With DFT-HSE06, we obtain for O₃₂Pd₁₆Sr₃ (space group P1̄) a calculated band gap of 0.17 eV.

Calculations on FeNi₆Ti (space group P4/mmm) with DFT-r2SCAN yield a mean atoms-in-molecules (AIM) charge on Ti of 1.45 e, a mean atoms-in-molecules (AIM) charge on Fe of 0.57 e and a mean atoms-in-molecules (AIM) charge on Ni of -0.34 e.

With r²SCAN+rVV10, we obtain for RbAuI6 (space group P-1) a single-crystal elastic constant C24 of -0.7 GPa, a single-crystal elastic constant C25 of -4.3 GPa, a single-crystal elastic constant C26 of -3.3 GPa, a single-crystal elastic constant C34 of -1.6 GPa, a single-crystal elastic constant C35 of -2.9 GPa and a single-crystal elastic constant C36 of 3.3 GPa.

Calculations on CaSn₂Zn₂ (space group P2₁/m) with DFT-r2SCAN yield a mean atoms-in-molecules (AIM) charge on Ca of 1.43 e, a mean atoms-in-molecules (AIM) charge on Zn of -0.15 e and a mean atoms-in-molecules (AIM) charge on Sn of -0.56 e.

Calculations on AlGaMgO₄ (space group P4₁22) with r²SCAN + SOC yield a spin splitting of the valence band of 0.00 meV and a CB spin splitting of 0.00 meV.

With DFT-r2SCAN, we obtain for Bi₂CSc₆ (space group Fm3̄m) (remark: metallic, and in good metals electrons carry most of the heat) a Pugh ratio (K/G) of 2.27, a longitudinal sound velocity of 4.42 km/s, a transverse elastic wave velocity v_t of 2.33 km/s, a mean sound velocity v_m of 2.60 km/s, a Debye temperature (Θ_D) of 280 K and a κ_L,min of 0.66 W/m·K.

With r²SCAN+rVV10, we obtain for KAgZnCl5 (space group C2/c) an E_form of -1.33 eV per atom.

With r²SCAN+rVV10, we obtain for AgBi₄La₂ (space group P4̄m2) a ρλ along the worst axis of 58.4 ×10⁻¹⁶ Ω m².